Q: What does BEEF-vdW give for SrPb4S5 (Immm)?
A: The formation energy per atom is -1.0 eV per atom.

Task: estimate the DFT (r2SCAN) result for Au3Cu (Pm-3m).
Answer: formation energy per atom 0.0 eV per atom
Experiment gives Au3Cu (phase not stated) a formation enthalpy of -16.1 kJ/mol, or -0.0417 eV/atom (298 K).

Q: What does SOGGA give for Ta4Nb5 (I4/mmm) (remark: doubtful: it includes the strain energy of another functional's geometry)?
A: The formation energy per atom is 0.0 eV per atom.

Q: What does DFT-PBEsol give for Al3PAs2 (Imm2)?
A: The formation energy per atom is -0.5 eV per atom.

Task: estimate the RPA@r2SCAN result for Ta3VB4 (Cm).
Answer: formation energy per atom -0.8 eV per atom

Q: What does DFT-PBEsol give for Ti5Ni4Pd2Al (Imm2)?
A: The formation energy per atom is -0.5 eV per atom.

Q: What does SevenNet-l3i5 (machine-learned potential) give for ZrNiGe (Pnma)?
A: The formation energy per atom is -0.8 eV per atom.

Task: estimate the DFT (r2SCAN) result for Y4AuCu2Zn (R-3m).
Answer: formation energy per atom -0.5 eV per atom

Q: What does DFT-PBEsol give for W3SiO8 (Immm)?
A: The formation energy per atom is -2.1 eV per atom.

Q: What does PET-OMat-S (machine-learned potential) give for U2Pt2In (P4/mbm) (remark: not the ground state)?
A: The formation energy per atom is -0.6 eV per atom.

Task: estimate the DFT-PBEsol result for TiNiAl3 (Cmcm).
Answer: formation energy per atom -0.3 eV per atom

Q: What does WC give for Sr4RhPt (C2/c) (remark: doubtful: it includes the strain energy of another functional's geometry)?
A: The formation energy per atom is -0.5 eV per atom.